a collision-limit estimate on ωB97M-V//PBE0-D3(BJ) run on gas-phase reaction [Ti(NCO)4]2 → 2 Ti(NCO)4 (remark: not checked against measurements; at the collision or kT/h limit) finished: log₁₀ of the upper-bound high-pressure-limit rate coefficient in s⁻¹ at 200 °C = 13.0, log₁₀ of the upper-bound high-pressure-limit rate coefficient in s⁻¹ at 300 °C = 13.1
a collision-limit estimate on r2SCAN-D4//PBE0-D3(BJ) run on gas-phase reaction Zr(MeCp)2Me(OMe) → Zr(MeCp)2Me + OMe (remark: not checked against measurements) finished: log₁₀ of the upper-bound high-pressure-limit rate coefficient in s⁻¹ at 200 °C = -25.3, log₁₀ of the upper-bound high-pressure-limit rate coefficient in s⁻¹ at 300 °C = -17.5, log₁₀ of the upper-bound high-pressure-limit rate coefficient in s⁻¹ at 400 °C = -12.0
a collision-limit estimate on ωB97M(2)//PBE0-D3(BJ) run on gas-phase reaction PH2(OEt) → PH2 + OEt (remark: not checked against measurements) finished: log₁₀ of the upper-bound high-pressure-limit rate coefficient in s⁻¹ at 200 °C = -17.9, log₁₀ of the upper-bound high-pressure-limit rate coefficient in s⁻¹ at 300 °C = -11.4, log₁₀ of the upper-bound high-pressure-limit rate coefficient in s⁻¹ at 400 °C = -6.9
a collision-limit estimate on ωB97M-V//PBE0-D3(BJ) run on gas-phase reaction [Cu(Me-amd)]2 → 2 Cu(Me-amd), Me-amd: N,N'-dimethylacetamidinato (remark: not checked against measurements; unsure, as CCSD(T) disagrees) finished: log₁₀ of the upper-bound high-pressure-limit rate coefficient in s⁻¹ at 200 °C = -22.2, log₁₀ of the upper-bound high-pressure-limit rate coefficient in s⁻¹ at 300 °C = -14.6, log₁₀ of the upper-bound high-pressure-limit rate coefficient in s⁻¹ at 400 °C = -9.3
a collision-limit estimate on ωB97M-V//PBE0-D3(BJ) run on gas-phase reaction As(SiMe3)Cl2 → AsCl2 + SiMe3 (remark: not checked against measurements) finished: log₁₀ of the upper-bound high-pressure-limit rate coefficient in s⁻¹ at 200 °C = -10.5, log₁₀ of the upper-bound high-pressure-limit rate coefficient in s⁻¹ at 300 °C = -5.4, log₁₀ of the upper-bound high-pressure-limit rate coefficient in s⁻¹ at 400 °C = -1.7
a collision-limit estimate on ωB97M-V//PBE0-D3(BJ) run on gas-phase reaction SiMe3(dmp) → SiMe3 + dmp, dmp: 3-dimethylaminopropyl (remark: not checked against measurements) finished: log₁₀ of the upper-bound high-pressure-limit rate coefficient in s⁻¹ at 200 °C = -21.7, log₁₀ of the upper-bound high-pressure-limit rate coefficient in s⁻¹ at 300 °C = -14.3, log₁₀ of the upper-bound high-pressure-limit rate coefficient in s⁻¹ at 400 °C = -9.1
a collision-limit estimate on CCSD(T)//PBE0-D3(BJ) run on gas-phase reaction SnCl(OiPr)3 → SnCl(OiPr)2 + OiPr (remark: not checked against measurements) finished: log₁₀ of the upper-bound high-pressure-limit rate coefficient in s⁻¹ at 200 °C = -15.7, log₁₀ of the upper-bound high-pressure-limit rate coefficient in s⁻¹ at 300 °C = -9.3, log₁₀ of the upper-bound high-pressure-limit rate coefficient in s⁻¹ at 400 °C = -4.7
a collision-limit estimate on PBE0-D3(BJ) run on gas-phase reaction SeCl(OiPr) → SeCl + OiPr (remark: not checked against measurements) finished: log₁₀ of the upper-bound high-pressure-limit rate coefficient in s⁻¹ at 200 °C = -6.6, log₁₀ of the upper-bound high-pressure-limit rate coefficient in s⁻¹ at 300 °C = -2.2, log₁₀ of the upper-bound high-pressure-limit rate coefficient in s⁻¹ at 400 °C = 0.8
a collision-limit estimate on CCSD(T)//PBE0-D3(BJ) run on gas-phase reaction Ca(dmp)2 → Ca(dmp) + dmp, dmp: 3-dimethylaminopropyl (remark: not checked against measurements) finished: log₁₀ of the upper-bound high-pressure-limit rate coefficient in s⁻¹ at 200 °C = -11.0, log₁₀ of the upper-bound high-pressure-limit rate coefficient in s⁻¹ at 300 °C = -5.4, log₁₀ of the upper-bound high-pressure-limit rate coefficient in s⁻¹ at 400 °C = -1.5
a collision-limit estimate on ωB97M(2)//PBE0-D3(BJ) run on gas-phase reaction Fe(dmae)3 → Fe(dmae)2 + dmae, dmae: 2-dimethylaminoethoxo (remark: not checked against measurements; a ground state's spin is unsure) finished: log₁₀ of the upper-bound high-pressure-limit rate coefficient in s⁻¹ at 200 °C = -8.2, log₁₀ of the upper-bound high-pressure-limit rate coefficient in s⁻¹ at 300 °C = -3.0, log₁₀ of the upper-bound high-pressure-limit rate coefficient in s⁻¹ at 400 °C = 0.5
a collision-limit estimate on r2SCAN-D4//PBE0-D3(BJ) run on gas-phase reaction SbH2(NMe2) → SbH2 + NMe2 (remark: not checked against measurements) finished: log₁₀ of the upper-bound high-pressure-limit rate coefficient in s⁻¹ at 200 °C = -1.2, log₁₀ of the upper-bound high-pressure-limit rate coefficient in s⁻¹ at 300 °C = 2.2, log₁₀ of the upper-bound high-pressure-limit rate coefficient in s⁻¹ at 400 °C = 4.5
a collision-limit estimate on ωB97M-V//PBE0-D3(BJ) run on gas-phase reaction CoCp(vtms)(CO) → CoCp(vtms) + CO, vtms: vinyltrimethylsilane (remark: not checked against measurements; the functionals disagree widely) finished: log₁₀ of the upper-bound high-pressure-limit rate coefficient in s⁻¹ at 200 °C = 11.0, log₁₀ of the upper-bound high-pressure-limit rate coefficient in s⁻¹ at 300 °C = 12.5
a collision-limit estimate on r2SCAN-D4//PBE0-D3(BJ) run on gas-phase reaction TeEtCl → TeCl + Et (remark: not checked against measurements; spin-orbit coupling is treated only roughly) finished: log₁₀ of the upper-bound high-pressure-limit rate coefficient in s⁻¹ at 200 °C = -2.9, log₁₀ of the upper-bound high-pressure-limit rate coefficient in s⁻¹ at 300 °C = 0.8, log₁₀ of the upper-bound high-pressure-limit rate coefficient in s⁻¹ at 400 °C = 3.4
a collision-limit estimate on ωB97M(2)//PBE0-D3(BJ) run on the gas-phase reaction Mg(Me-amd)2 → Mg(Me-amd) + Me-amd, Me-amd: N,N'-dimethylacetamidinato (remark: not checked against measurements) finished: log₁₀ of the upper-bound high-pressure-limit rate coefficient in s⁻¹ at 200 °C = -27.0, log₁₀ of the upper-bound high-pressure-limit rate coefficient in s⁻¹ at 300 °C = -18.7, log₁₀ of the upper-bound high-pressure-limit rate coefficient in s⁻¹ at 400 °C = -13.0
a collision-limit estimate on r2SCAN-D4//PBE0-D3(BJ) run on the gas-phase reaction RuCpEt(CO)2 → RuCp(CO)2 + Et (remark: not checked against measurements) finished: log₁₀ of the upper-bound high-pressure-limit rate coefficient in s⁻¹ at 200 °C = -2.2, log₁₀ of the upper-bound high-pressure-limit rate coefficient in s⁻¹ at 300 °C = 1.7, log₁₀ of the upper-bound high-pressure-limit rate coefficient in s⁻¹ at 400 °C = 4.4
a collision-limit estimate on ωB97M(2)//PBE0-D3(BJ) run on gas-phase reaction Ga(nPr)Cl2 → GaCl2 + nPr (remark: not checked against measurements) finished: log₁₀ of the upper-bound high-pressure-limit rate coefficient in s⁻¹ at 200 °C = -14.6, log₁₀ of the upper-bound high-pressure-limit rate coefficient in s⁻¹ at 300 °C = -8.6, log₁₀ of the upper-bound high-pressure-limit rate coefficient in s⁻¹ at 400 °C = -4.4
a collision-limit estimate on PBE0-D3(BJ) run on gas-phase reaction W(CO)5 → W(CO)4 + CO (remark: not checked against measurements) finished: log₁₀ of the upper-bound high-pressure-limit rate coefficient in s⁻¹ at 200 °C = -3.4, log₁₀ of the upper-bound high-pressure-limit rate coefficient in s⁻¹ at 300 °C = 0.4, log₁₀ of the upper-bound high-pressure-limit rate coefficient in s⁻¹ at 400 °C = 3.0
a collision-limit estimate on PBE0-D3(BJ) run on the gas-phase reaction W(NtBu)2(OH)2 → W(NtBu)2(OH) + OH (remark: not checked against measurements) finished: log₁₀ of the upper-bound high-pressure-limit rate coefficient in s⁻¹ at 200 °C = -31.8, log₁₀ of the upper-bound high-pressure-limit rate coefficient in s⁻¹ at 300 °C = -22.9, log₁₀ of the upper-bound high-pressure-limit rate coefficient in s⁻¹ at 400 °C = -16.7
a collision-limit estimate on ωB97M-V//PBE0-D3(BJ) run on the gas-phase reaction Ir(allyl)(C2H4)2 → Ir(C2H4)2 + allyl (remark: not checked against measurements) finished: log₁₀ of the upper-bound high-pressure-limit rate coefficient in s⁻¹ at 200 °C = -8.8, log₁₀ of the upper-bound high-pressure-limit rate coefficient in s⁻¹ at 300 °C = -3.8, log₁₀ of the upper-bound high-pressure-limit rate coefficient in s⁻¹ at 400 °C = -0.4
a collision-limit estimate on ωB97M-V//PBE0-D3(BJ) run on gas-phase reaction GaEt → Ga + Et (remark: not checked against measurements) finished: log₁₀ of the upper-bound high-pressure-limit rate coefficient in s⁻¹ at 200 °C = -9.3, log₁₀ of the upper-bound high-pressure-limit rate coefficient in s⁻¹ at 300 °C = -4.8, log₁₀ of the upper-bound high-pressure-limit rate coefficient in s⁻¹ at 400 °C = -1.6
a collision-limit estimate on ωB97M-V//PBE0-D3(BJ) run on the gas-phase reaction Zr(SiH3)(NMe2)3 → Zr(NMe2)3 + SiH3 (remark: not checked against measurements) finished: log₁₀ of the upper-bound high-pressure-limit rate coefficient in s⁻¹ at 200 °C = -13.1, log₁₀ of the upper-bound high-pressure-limit rate coefficient in s⁻¹ at 300 °C = -7.6, log₁₀ of the upper-bound high-pressure-limit rate coefficient in s⁻¹ at 400 °C = -3.8
a collision-limit estimate on r2SCAN-D4//PBE0-D3(BJ) run on gas-phase reaction SbCl2(OSiMe3) → SbCl2 + OSiMe3 (remark: not checked against measurements) finished: log₁₀ of the upper-bound high-pressure-limit rate coefficient in s⁻¹ at 200 °C = -19.9, log₁₀ of the upper-bound high-pressure-limit rate coefficient in s⁻¹ at 300 °C = -13.0, log₁₀ of the upper-bound high-pressure-limit rate coefficient in s⁻¹ at 400 °C = -8.1
a collision-limit estimate on ωB97M-V//PBE0-D3(BJ) run on gas-phase reaction Sn(iBu)4 → Sn(iBu)3 + iBu (remark: not checked against measurements) finished: log₁₀ of the upper-bound high-pressure-limit rate coefficient in s⁻¹ at 200 °C = -10.4, log₁₀ of the upper-bound high-pressure-limit rate coefficient in s⁻¹ at 300 °C = -4.9, log₁₀ of the upper-bound high-pressure-limit rate coefficient in s⁻¹ at 400 °C = -1.0
a collision-limit estimate on PBE0-D3(BJ) run on the gas-phase reaction Co2(CO)8 → 2 Co(CO)4 (remark: not checked against measurements; the dimer is a loose pair; at the collision or kT/h limit) finished: log₁₀ of the upper-bound high-pressure-limit rate coefficient in s⁻¹ at 300 °C = 13.1, log₁₀ of the upper-bound high-pressure-limit rate coefficient in s⁻¹ at 400 °C = 13.1